Computed values

Task: estimate the PBE+D3(BJ) result for a 2D sheet of Bi3N4 (180°-twisted bilayer, N-on-Bi stacking).
Answer: cell length a 3.546 Å, mean nearest-neighbor separation 2.319 Å, out-of-plane distance between the outermost atoms 18.00 Å and distance between the centres of the two layers 9.811 Å

Task: estimate the PBE+D3(BJ) result for a 2D sheet of platinum(IV) selenide.
Answer: cell length a 3.703 Å, mean nearest-neighbor separation 2.517 Å and out-of-plane distance between the outermost atoms 2.656 Å

Task: estimate the PBEsol result for hexagonal yttrium(III) oxide (P-3m1, #164).
Answer: cell length a 3.630 Å, cell parameter along the c axis 5.772 Å, crystallographic density Dx 5.693 g/cm³, mean nearest-neighbor separation 2.253 Å and average nearest-neighbor distance around Y (CN = 7) 2.352 Å
Measurements on Y2O3 (Ia-3) find a density of 5.01 g/cm³ (298 K).

Task: estimate the PBE+D3(BJ) result for a 2D sheet of GaCBr (bilayer, parallel stacking, Br over Br).
Answer: cell length a 3.409 Å, mean nearest-neighbor separation 2.073 Å, out-of-plane distance between the outermost atoms 17.56 Å and distance between the centres of the two layers 10.62 Å

Task: estimate the rev-vdW-DF2 result for a 2D sheet of molybdenum(IV) telluride (double layer, 180° relative rotation, Te facing a hollow of the other layer).
Answer: cell length a 3.544 Å, mean nearest-neighbor separation 2.732 Å, out-of-plane distance between the outermost atoms 10.89 Å and distance between the centres of the two layers 7.266 Å

Task: estimate the PBE+D3(BJ) result for a 2D sheet of bismuth(III) telluride (bilayer, parallel stacking, Te over Te).
Answer: cell length a 4.335 Å, mean nearest-neighbor separation 3.089 Å, out-of-plane distance between the outermost atoms 18.90 Å and distance between the centres of the two layers 11.32 Å

Q: What does PBE+D3(BJ) give for a sheet of HfTe2 (two layers, parallel, Te over a deeper Te)?
A: The cell length a is 3.889 Å, the mean nearest-neighbor separation is 2.874 Å, the out-of-plane distance between the outermost atoms is 10.21 Å and the distance between the centres of the two layers is 6.617 Å.

Task: estimate the PBE result for Sc2InN3 (Immm, #71).
Answer: cell length a 3.248 Å, unit-cell parameter b 4.580 Å, cell parameter along the c axis 9.671 Å, crystallographic density Dx 5.696 g/cm³, mean nearest-neighbor separation 2.244 Å and average nearest-neighbor distance around In (CN = 6) 2.332 Å